Formula; System; Method; Remark; Result
underdense amorphous InGaZnO4 of density 5.53 g/cm³; "O atom (neighbours Ga at 1.85 Å (which has 3 O), Zn at 2.04 Å (5 O), Zn at 2.06 Å (4 O), Zn at 2.09 Å (4 O); 2.77 Å from the defect) at an O vacancy (charge +1; the missing O was bonded to 2 In and 1 Ga; nearest metals Ga at 1.9 Å, In at 1.9 Å, In at 2.5 Å, Zn at 3.2 Å and In at 3.5 Å)"; LAK on r2SCAN geometries; "a learned potential made the glass; this form is never the stable one in HSE06"; "atomic s spin population ρ_s in the PAW sphere 0.006 electrons; spin-up minus spin-down p occupancy of the atom's PAW sphere 0.070 electrons"
the aqueous reaction CH3COOH + SiF2(OH)(OSiH3) → SiF2(OH)(OC(O)(CH3)) + SiH3(OH); undissociated molecules at 1 mol/L in pure water, no explicit solvent; ωB97M-V/SMD//B3LYP-D4; checked against only a few measurements; "Gibbs free energy of reaction at 25 °C 34.5 kJ/mol; electronic energy of reaction 35.3 kJ/mol"
a-In–Ga–Zn–O with cation ratio In:Ga:Zn = 4:2:3; "O atom (bonded to 1 In, 1 Ga and 2 Zn; 3.80 Å from the defect) at interstitial H (charge +1; as a hydroxyl; nearest metals Ga at 2.5 Å, In at 2.5 Å, In at 2.6 Å, Ga at 2.7 Å and In at 2.8 Å)"; DFT-r2SCAN; "not checked against measurements; a learned potential made the glass; without the cell's charged background, about 0.2 eV higher per unit of positive charge; with the core hole its sign may differ"; "initial-state contribution to the O 1s binding energy shift from the average over O atoms in the defect-free film 0.14 eV; defect-induced initial-state shift in the O 1s binding energy of the same atom 0.05 eV"
gas-phase reaction Hf(NMe2)(OMe)3 → Hf(NMe2)(OMe)2 + OMe; -; CCSD(T)//PBE0-D3(BJ); not checked against measurements; bond dissociation enthalpy at 298 K 495.3 kJ/mol